DFT results

## clean InN(10-10), neutral Ge atom on In's site, 1.61 nm² cell
r²SCAN+rVV10 results
remark: this method missed its lab check
ΔE_seg(L6→L1, the top layer), negative for favourable segregation: -0.06 eV
6th-to-2nd-layer segregation energy, negative when segregation is favoured: -0.72 eV
ΔE_seg from layer 6 to layer 3, negative when the atom prefers layer 3: 0.06 eV
ΔE_seg (L6 → L4), <0 favourable: -0.15 eV

## H/Ge(110), neutral S atom on Ge's site, 1.36 nm² cell
HSE06-D3(BJ)//r²SCAN+rVV10 results
remark: r2SCAN+rVV10 missed its lab check; includes a rearrangement of the surface
ΔE_seg(L6→L1, the top layer), negative for favourable segregation: -1.15 eV
6th-to-2nd-layer segregation energy, negative when segregation is favoured: -0.57 eV
ΔE_seg from layer 6 to layer 3, negative when the atom prefers layer 3: -0.24 eV

## clean InN(10-10), neutral Zn atom on In's site, 1.61 nm² cell
rev-vdW-DF2//r²SCAN+rVV10 results
remark: r2SCAN+rVV10 missed its lab check; may include the trapping of the dopant's carrier
ΔE_seg(L6→L1, the top layer), negative for favourable segregation: -0.89 eV
6th-to-2nd-layer segregation energy, negative when segregation is favoured: -0.08 eV
ΔE_seg from layer 6 to layer 3, negative when the atom prefers layer 3: -0.22 eV
ΔE_seg (L6 → L4), <0 favourable: -0.03 eV

## (2×4) mixed-dimer phase of the bare InP(001) surface, neutral Cd atom on In's site, 2.77 nm² cell
r²SCAN+rVV10 results
remark: this method missed its lab check
ΔE_seg(L6→L1, the top layer), negative for favourable segregation: -0.40 eV
segregation energy from the sixth atomic layer to the second atomic layer (a fourfold site next to one cation) (negative if favourable): -0.15 eV
segregation energy from the sixth atomic layer to the second atomic layer (a fourfold site next to two cations) (negative if favourable): -0.30 eV
segregation energy from the sixth atomic layer to the second atomic layer (a threefold site next to one cation) (negative if favourable): -0.54 eV
ΔE_seg (L6 → L4), <0 favourable: -0.23 eV